First-principles data

r2SCAN+rVV10 run on single Al adatom on Si(100)-(2×1), with one OH and one H on each dimer, and every OH on the same side of the row (remark: this method missed its lab check on metal adatoms; the adatom is only metastable, as it can react with the surface; may depend on the cell and k-mesh) finished: adsorption energy from the free atom (negative if bound) = -1.789 eV